Q: What does HSE give for Zn on Ga's site next to interstitial H in zinc-blende GaP (F-43m) (in its lowest form at each charge) (remark: it may have changed its form; not checked against measurements)?
A: The formation energy shift for q = 0 under -2% in-plane biaxial strain on (001), energetically preferred orientation is 96 meV.